compound & space group & method & result \\
\hline
PaPt6In & P4/mmm & DFT (r2SCAN) & ρλ along the worst axis 213 ×10⁻¹⁶ Ω m² \\
Mg5Hf3 & P4/mmm & DFT (r2SCAN) & ρλ along the worst axis 19.5 ×10⁻¹⁶ Ω m² \\
Yb₂SrLi₄P₄ & No. 71 & DFT (r2SCAN) & ρλ along the worst axis 678 ×10⁻¹⁶ Ω m²; transport spin polarisation 67 % \\
Zr2AlSn3 & Amm2 & DFT (r2SCAN) & ρλ along the worst axis 40.3 ×10⁻¹⁶ Ω m² \\
ZnCuCa₂ & No. 160 & r²SCAN+rVV10 & ρλ along the worst axis 15.9 ×10⁻¹⁶ Ω m² \\
Rh4In3Al & P4/mmm & DFT (r2SCAN) & ρλ along the worst axis 20.1 ×10⁻¹⁶ Ω m² \\
IrRh₃Ti₄ & No. 123 & DFT (r2SCAN) & ρλ along the worst axis 8.89 ×10⁻¹⁶ Ω m² \\
Bi₅Au₂Sr₄ & No. 10 & r²SCAN+rVV10 & ρλ along the worst axis 44.8 ×10⁻¹⁶ Ω m² \\
Sn₄PdIr₃Mg₂ & No. 115 & DFT (r2SCAN) & ρλ along the worst axis 29.0 ×10⁻¹⁶ Ω m² \\
Pt₄Pd₃Fe₂ & No. 12 & DFT (r2SCAN) & ρλ along the worst axis 14.0 ×10⁻¹⁶ Ω m²; transport spin polarisation 48 % \\
CoFeSb₄ & No. 10 & DFT (r2SCAN) & ρλ along the worst axis 167 ×10⁻¹⁶ Ω m²; transport spin polarisation -9 % \\
Co₉WNb₂ & No. 123 & DFT (r2SCAN) & ρλ along the worst axis 23.1 ×10⁻¹⁶ Ω m²; transport spin polarisation -25 % \\
Ga₂Ni₃La & No. 191 & DFT (r2SCAN) & ρλ along the worst axis 29.3 ×10⁻¹⁶ Ω m² \\
Pt₃RhMg₄ & No. 123 & DFT (r2SCAN) & ρλ along the worst axis 22.3 ×10⁻¹⁶ Ω m² \\
Zn₂Pd₂MgBa & No. 164 & DFT (r2SCAN) & ρλ along the worst axis 25.9 ×10⁻¹⁶ Ω m² \\
Pd₂Ir₂La₃Si₄ & No. 71 & DFT (r2SCAN) & ρλ along the worst axis 29.2 ×10⁻¹⁶ Ω m² \\
In₃Ta₄Ti₂C₃ & No. 15 & DFT (r2SCAN) & ρλ along the worst axis 32.9 ×10⁻¹⁶ Ω m² \\
SrY3Al8 & P3m1 & DFT (r2SCAN) & ρλ along the worst axis 18.4 ×10⁻¹⁶ Ω m² \\
Nd2InGe2 & P4/mbm & DFT (r2SCAN) & ρλ along the worst axis 29.0 ×10⁻¹⁶ Ω m² \\
ordered SrSnAs₀.₅P₀.₅ & No. 99 & r²SCAN+rVV10 & ρλ along the worst axis 75.9 ×10⁻¹⁶ Ω m² \\
Al₃Pt₄ScLa₂ & No. 115 & DFT (r2SCAN) & ρλ along the worst axis 42.4 ×10⁻¹⁶ Ω m² \\
Mg₆Sc₂Y & No. 191 & DFT (r2SCAN) & ρλ along the worst axis 19.5 ×10⁻¹⁶ Ω m² \\
SrAuCd & Pnma & DFT (r2SCAN) & ρλ along the worst axis 22.6 ×10⁻¹⁶ Ω m² \\
BiP & No. 12 & r²SCAN+rVV10 & ρλ along the worst axis 35.5 ×10⁻¹⁶ Ω m² \\